| compound | space group | system | method | remark | result |
|---|---|---|---|---|---|
| MoV4Ti | Cmmm | - | PET-OMat-S (machine-learned potential) | - | bulk modulus 162 GPa |
| Cu2AuMg | I4/mmm | (100) surface plane, 5.8 Å film | r2SCAN+SOC | doubtful: it includes the strain energy of another functional's geometry | surface energy 1.3 J/m² |
| SnHgS2 | P-1 | (010) surface, 10.4 Å film | r2SCAN-L | - | density of states within about 0.2 eV of the Fermi level 0.408 states/eV per atom |
| Zn2Cd3S2Te3 | R3m | - | PET-MAD-S 1.6+D3(BJ) (machine-learned potential) | - | volume 28 Å³ per atom |
| IrLa | P63/mmc | (10-10) surface plane, 7.7 Å film | DFT (PBEsol) | - | work function 2.2 eV |
| NiNbTi | Ima2 | neutral Va_Ni defect, 24-atom cell | r2SCAN meta-GGA | - | mean outward shift of the defect site's first shell of neighbours -0.017 Å; largest shift of a host atom 0.069 Å |
| VMn2S4 | C2/m | (001) surface plane, 10.4 Å film | DFT (PBEsol) | - | density of states within about 0.2 eV of the Fermi level 0.738 states/eV per atom; spin polarisation near the Fermi level -9.78 %; largest spin moment on one atom 2.625 μB |
| TlHF2 | I4/mcm | (100) surface, 8.8 Å film | DFT (PBEsol) | - | surface energy 0.2 J/m² |
| CuTi3 | Pm-3n | neutral C_i defect, 32-atom cell, Ti-rich | DFT (PBEsol) | - | formation energy 0.4 eV |
| Al3Cu2Ta3 | P3m1 | (11-20) surface plane, 8.7 Å film | HISS | - | work function 4.3 eV |
| MgCsBr3 | P63/mmc | (10-10) surface plane, 19.6 Å film | HSE06 hybrid DFT | - | computed band gap 5.3 eV |
| CoNi3Cu4 | P-4m2 | neutral Ni vacancy (next to 2 Co, 8 Cu and 2 Ni), 32-atom cell, from the pure elements | r2SCAN meta-GGA | - | formation energy 1.2 eV |